First-principles data

When Lu₆Ga₂N in Fm3̄m is calculated with HSE06, the formation energy from the elements is -0.64 eV atom⁻¹.
When Ca₂Fe₂Sn₂C in C2/m is calculated with PBEsol, the formation energy from the elements is -0.27 eV atom⁻¹.
When Hf4TiN4 in I4/m is calculated with PBEsol, the formation energy from the elements is -1.79 eV atom⁻¹.
When Ca₂ScTaO₆ in P4/mmm is calculated with MS2 (remark: doubtful: it includes the strain energy of another functional's geometry), the formation energy from the elements is -3.20 eV atom⁻¹.
When Hg4SrAs2 in R-3m is calculated with LAK, the formation energy from the elements is 0.02 eV atom⁻¹.
When Zr₂Ru₃IrSi₂Ge in Amm2 is calculated with BEEF-vdW, the formation energy from the elements is -0.70 eV atom⁻¹.
When Fe₂ZnSi in P4/mmm is calculated with PBEsol, the formation energy from the elements is -0.27 eV atom⁻¹.
We ran HSE06 on MgPb₂SnTe₄ in P2/m (remark: doubtful: it includes the strain energy of another functional's geometry) and found that its formation energy from the elements is -0.53 eV atom⁻¹.
When C₁₀H₃₄N₄Rb₂O₂₂P₄ in P1̄ is calculated with LDA (remark: doubtful: it includes the strain energy of another functional's geometry), the formation energy from the elements is -1.14 eV atom⁻¹.
We ran MACE-MPA-0 (machine-learned potential) on Ru₂NiCuAl₂ in P4mm and found that its formation energy from the elements is -0.34 eV atom⁻¹.
We ran HSE06 on BaGdO₆I in P312 (remark: doubtful: it includes the strain energy of another functional's geometry) and found that its formation energy from the elements is -1.96 eV atom⁻¹.
When Fe6CoNi5 in P2/m is calculated with PET-OMat-S (machine-learned potential), the formation energy from the elements is -0.04 eV atom⁻¹.